Computed values

Calculations on Rb2Hf(PO4)2 (P-3) with r2SCAN shifted to the HSE06 gap yield a photon energy at which the direct absorption coefficient reaches 1 μm⁻¹ of 6.98 eV, a calculated absorption onset energy minus bandgap of 0.42 eV, a photon energy at which the direct absorption coefficient reaches 10 μm⁻¹ of 7.15 eV, an α_dir(589 nm) of 0.00 per μm and a photovoltaic efficiency limit of a 0.5 μm film from direct optical transitions of 0.0 %.

Calculations on Pb3AlF9·H2O (P-1) with r2SCAN shifted to the HSE06 gap yield a photon energy at which the direct absorption coefficient reaches 1 μm⁻¹ of 6.37 eV, a calculated absorption onset energy minus bandgap of 0.15 eV, a photon energy at which the direct absorption coefficient reaches 10 μm⁻¹ of 6.73 eV, an α_dir(589 nm) of 0.00 per μm and a photovoltaic efficiency limit of a 0.5 μm film from direct optical transitions of 0.0 %.

Calculations on AgPd(IO3)3 (P-1) with r2SCAN shifted to the HSE06 gap yield a photon energy at which the direct absorption coefficient reaches 1 μm⁻¹ of 3.37 eV, a calculated absorption onset energy minus bandgap of 0.06 eV, a photon energy at which the direct absorption coefficient reaches 10 μm⁻¹ of 4.54 eV, an α_dir(589 nm) of 0.00 per μm and a photovoltaic efficiency limit of a 0.5 μm film from direct optical transitions of 1.7 %.

With r2SCAN shifted to the HSE06 gap, we obtain for Na3SbO(PO4)2 (P212121) a photon energy at which the direct absorption coefficient reaches 1 μm⁻¹ of 5.08 eV, a calculated absorption onset energy minus bandgap of 0.27 eV, a photon energy at which the direct absorption coefficient reaches 10 μm⁻¹ of 6.41 eV, an α_dir(589 nm) of 0.00 per μm and a photovoltaic efficiency limit of a 0.5 μm film from direct optical transitions of 0.0 %.